Calculated properties

crystal	space group	case	theory	remark	workfunction [eV]
Ca2Pd2Cu	Fdd2, #43	(100) surface plane, 9.6 Å slab	DFT-r2SCAN	-	3.26
NbCu2Zn3	P4/mmm, #123	(110) surface plane, 4.0 Å slab	DFT-HSE06	-	4.23
RuI3	-	Pt substituting for Ru in a sheet, 1 in 8	mBEEF	-	5.65
HfTi2VSe8	-	Cl_Se center (next to 1 Hf and 2 Ti) in a sheet, 1-in-16 replacement	N12	-	5.18
Y3RhGa3Si2	P-62m	(10-10) surface, 11.8 Å film	DFT-PBEsol	-	3.14
Sr6Pt2Au	P-31m	(10-10) surface, 12.9 Å film	SOGGA	-	2.70
Hf2CoN2	I4/mmm, #139	(001) surface plane, 11.6 Å slab	DFT-PBEsol	-	2.86
Nb3C2	R-3c, #167	(0001) surface plane, 7.5 Å slab	r²SCAN+SOC	-	4.69
Au2CuSn3	P6322, #182	(11-20) surface plane, 3.7 Å slab	DFT-HSE06	doubtful	4.45
HfTiB4	I-4m2, #119	(100) surface plane, 8.0 Å slab	DFT (LDA)	-	4.82
La2PdGa10	I4/mmm, #139	(101) surface plane, 12.9 Å slab	DFT-r2SCAN	-	4.16
NaCrSe2	R3m	(11-20) surface, 7.4 Å film	DFT (LDA)	-	4.31
Ag2CuSbTe4	I-42m	(100) surface, 9.3 Å film	DFT-r2SCAN	-	4.95
CaLa2Ni2	Cmmm	(100) surface, 6.2 Å film	DFT-r2SCAN	-	2.78
HfTiN2	R-3m, #166	(11-20) surface plane, 9.3 Å slab	DFT-r2SCAN	-	2.87
FrVTe2	C2/c, #15	(001) surface plane, 11.3 Å slab	r²SCAN+D3(BJ)-ATM	-	4.10
Zr3Ir2AuAl3	P-62m	(10-10) surface, 6.3 Å film	DFT-HSE06	-	4.07
BaMgGa3	-	(100) slab, roughly 14 Å in thickness, outermost Ga sites occupied by In	DFT-PBEsol	-	3.69
NiCu4	I4/mmm	(101) surface, 7.4 Å film	DFT-PBEsol	-	4.70
Heusler ZrNi2In	Fm-3m, #225	(110) surface plane, 8.8 Å slab	MS-PBEl	-	3.88
Au4Al	I4/m, #87	(100) surface plane, 10.8 Å slab	DFT-r2SCAN	-	4.91
MoNiSi	Pnma	(100) surface, 6.0 Å film	DFT-r2SCAN	-	4.80
VW4Si10	Fmmm, #69	(001) surface plane, 11.3 Å slab	r²SCAN+SOC	-	4.26
Ag4Cu	P4/nmm	(001) surface, 19.1 Å film	DFT-PBEsol	-	4.42
Sr2Sn2Bi	Cmmm, #65	(110) surface plane, 13.1 Å slab	r²SCAN+SOC	-	3.13
TaW6	R-3	(10-10) surface, 10.3 Å film	BEEF-vdW	-	4.74
Mg6PtGa2	P-62m, #189	(10-10) surface plane, 20.1 Å slab	r²SCAN+D3(BJ)	-	3.94
NpOSe	P4/nmm, #129	(100) surface plane, 5.7 Å slab	DFT-PBEsol	doubtful	4.43
LaNi3Zn2	Cmcm, #63	(110) surface plane, 6.1 Å slab	DFT-HSE06	-	3.11
Nb3Ga2C	P4132, #213	(001) surface plane, 7.0 Å slab	WC	-	3.89
La3Ga3Ge	Imm2, #44	(010) surface plane, 11.1 Å slab	DFT-PBEsol	-	3.41
MgIr2Zn6	-	(11-20) slab, approximately 7 Å in thickness, {10-10}-oriented in the parent hexagonal frame, cadmium in place of the outermost zinc	DFT-r2SCAN	-	4.17